First-principles data

## the aqueous cleavage of the B-O bond of B(OH)F-OSi(OH)3 (a cluster model of borosilicate glass) by water (helped by H3PO4), 3 further explicit waters, etchant at 1 mol/L, associative path
LC-ωPBE-D3(BJ)/SMD//B3LYP-D4 results
remark: this method missed its lab check; rough, as its top isn't a saddle
Gibbs energy barrier at 25 °C (largest rise from the reactants or any minimum reached first, even off the path): 53.0 kJ/mol
log10 of the Eyring rate per bond in s⁻¹ (25 °C, 1 mol/L of etchant): 3.5